Calculated properties

Formula & Space group & Method & Elastic Debye temperature [K] & experimental value \\
\hline
YAgSe2 & C2/m & MACE-MPA-0 (machine-learned potential) & 192.4 & - \\
Cu2HgTiSSe3 & Cm & GGA-PBEsol & 187.1 & - \\
Be$_{2}$Cd$_{3}$SeTe$_{4}$ & I-4m2, no. 119 & GGA-PBEsol & 204.9 & - \\
ordered In$_{0.5}$Ga$_{0.25}$Al$_{0.25}$P & P$\bar{4}$m2 & r²SCAN & 378.1 & - \\
KHI$_{2}$ & I4/mcm, no. 140 & HSE & 119.5 & - \\
V6B3C & Amm2 & GGA-PBEsol & 929.2 & - \\
InB$_{3}$Sb$_{2}$As$_{2}$ & Amm2, no. 38 & MACE-MPA-0 (machine-learned potential) & 247.4 & - \\
Ni$_{2}$RuMo & I-4m2, no. 119 & HSE & 475.9 & - \\
ordered Mg$_{0.8}$Zn$_{0.2}$Se & R3m, no. 160 & HSE & 259.7 & - \\
ZnHgCdSnS$_{4}$ & Pm, no. 6 & r²SCAN & 134.3 & - \\
Pb$_{3}$CdS$_{4}$ & Pm-3m, no. 221 & BLYP & 223.5 & - \\
InGa2AlSb4 & Amm2 & PET-OMat-S (machine-learned potential) & 229.4 & - \\
ScAg$_{5}$F$_{8}$ & C2/m, no. 12 & r²SCAN & 150.5 & - \\
SnMg$_{4}$SiO$_{8}$ & F-43m, no. 216 & rigid-ion Morse (force field) & 566.5 & - \\
alpha-quartz silica & P3$_{2}$21, no. 154 & PET-OMAD-S (machine-learned potential) & 551.1 & Debye temperature = 560 K (quartz, single crystal, low-temperature limit) \\
NiInSb & F-43m, no. 216 & GGA-PBEsol & 262.6 & - \\